Formula	Case	Theory	Remark	Energy above the polar Pca2_1 film [meV per formula unit]
noncentrosymmetric orthorhombic Pca2₁ polymorph of ZrO₂	clamped to the polar phase's (001) plane at +1% biaxial strain, in its own lowest orientation	RPA@r2SCAN on r2SCAN+rVV10 geometries	not checked against measurements	-6.3
antipolar Pbca-HfO₂ with 6.25% of the host cations replaced by cerium	clamped to the polar phase's (001) plane at -2% biaxial strain, in its own lowest orientation, one quasi-random Hf30Ce2O64 cell	DFT (LDA)	not checked against measurements	-44.5